Simulation summary

Calculations on Cu2CdSnS2Se2 (Fmm2) with r2SCAN meta-GGA (remark: without LO-TO splitting) yield a top optical phonon of 314 cm-1.
With HSE06 hybrid DFT, we obtain for MgSc2ZrO (P4/mmm) a volume of 17.9 Å³/atom.
Calculations on Rb<sub>2</sub>TlNO<sub>4</sub> (Imm2, no. 44) with DFT (PBEsol) yield a bulk modulus of 31 GPa.
With HSE06 hybrid DFT, we obtain for Ca<sub>2</sub>Cd<sub>3</sub>Se<sub>4</sub>Te (Cm, no. 8) (+1.5% uniaxial strain parallel to [100]) a lowest optical phonon at the zone centre (negative if imaginary) of 20.82 cm⁻¹.
Calculations on Ca<sub>2</sub>ScC<sub>3</sub> (Immm, no. 71) with HSE12 yield a calculated band gap of 0.00 eV.
Calculations on YIn2SbTe6 (Pm) with rev-vdW-DF2 (remark: doubtful: it includes the strain energy of another functional's geometry) yield an energy of formation of -0.48 eV/atom.
Calculations on Be<sub>2</sub>CuAlS<sub>4</sub> (I-42m, no. 121) with PET-MAD-S 1.6 (machine-learned potential) yield a shear modulus (Hill average) of 47.40 GPa, a Young's modulus (Hill average) of 120.7 GPa, an elastic constant C11 of 126.6 GPa, an elastic constant C12 of 64.60 GPa, an elastic constant C13 of 69.71 GPa and an elastic constant C33 of 135.8 GPa.
With HSE06 hybrid DFT, we obtain for YScGe2O7 (C2) (-0.8% biaxial strain in the (001) plane) a calculated band gap of 6.07 eV.
With DFT (PBEsol), we obtain for Ti<sub>4</sub>SiO (P2/m, no. 10) a density of states within about 0.2 eV of the Fermi level of 0.951 states/eV per atom.
With optB88-vdW, we obtain for Nb<sub>2</sub>S<sub>5</sub> (P2<sub>1</sub>/m, no. 11) (remark: doubtful: it includes the strain energy of another functional's geometry) an energy of formation of -0.88 eV/atom.
With r2SCAN meta-GGA, we obtain for Cu2ZnIn2Se5 (Cm) a density of 5.602 g/cm³, a mean distance to the nearest neighbour of 2.454 Å, a lattice constant a of 21.27 Å, a lattice constant b of 4.103 Å, a lattice constant c of 5.764 Å and a β of the conventional cell of 105.7 °.
With r2SCAN meta-GGA, we obtain for BeZn<sub>4</sub>Se<sub>2</sub>Te<sub>3</sub> (Cm, no. 8) (under 3 GPa) a lattice constant a of 21.12 Å, a lattice constant b of 4.068 Å, a lattice constant c of 5.743 Å, a density of 5.672 g/cm³, a mean distance to the nearest neighbour of 2.415 Å and a shortest distance from Te to its first shell of neighbours of 2.422 Å.
With r2SCAN+SOC, we obtain for Na<sub>2</sub>MoF<sub>5</sub> (P4/mmm, no. 123) (remark: not the ground state; doubtful) a hole mass (harmonic mean over directions) of 2.585 m_e.
With EAM (force field), we obtain for TiCu3 (Pmmn) (-2% uniaxial strain along [010]) (remark: without LO-TO splitting) a top optical phonon of 283 cm-1.
With HSE06 hybrid DFT, we obtain for Ag<sub>2</sub>ZnGeTe<sub>2</sub>Se<sub>2</sub> (P1, no. 1) a calculated band gap of 1.06 eV.
Calculations on NaLiCdO2 (P3m1) (-1.5% biaxial strain in the (11-20) plane) with AM05 yield an energy relative to the unstrained cell of 2.140 meV/atom and a mean in-plane stress, positive in tension of -1.867 GPa.
Calculations on CrVO4-type InPO<sub>4</sub> with DFT (PBEsol) yield an energy of formation of -2.03 eV/atom.
With rSCAN, we obtain for BaPt3Cu2 (P6/mmm) a density of states within about 0.2 eV of the Fermi level of 0.418 states/eV per atom.
With r2SCAN meta-GGA, we obtain for Ca<sub>2</sub>Mg<sub>3</sub>Cu (R-3m, no. 166) an energy of formation of -0.06 eV/atom.
With HSE06+D3(BJ), we obtain for HfTe<sub>2</sub>Se (P2<sub>1</sub>/m, no. 11) an energy of formation of -0.94 eV/atom.
Calculations on Zn<sub>4</sub>S<sub>3</sub>Te (R3m, no. 160) (-4.5% uniaxial strain parallel to [0001]) with PET-OMAD-S (machine-learned potential) yield an energy relative to the unstrained cell of 14.43 meV/atom and a uniaxial stress, positive in tension of -4.701 GPa.
Calculations on Pb<sub>2</sub>CdI<sub>6</sub> (P-31m, no. 162) (under 3 GPa) with HSE06+D3 yield a calculated smallest direct gap of 3.098 eV.
Calculations on MnZnSn (P4/nmm) with r2SCAN-L (remark: not the ground state) yield a calculated band gap of 0.00 eV.
Calculations on Na2PoI6 (I4/m) with DFT (PBEsol) yield an energy of formation of -0.82 eV/atom.